Computed values

[WC] AuCuVNb2 in I4mm, tetragonal: mean density of states in a window of roughly ±0.4 eV centred on EF = 0.715 states/eV per atom
[LAK] Zr4C3P in Pm-3m, cubic: mean density of states in a window of roughly ±0.4 eV centred on EF = 0.205 states/eV per atom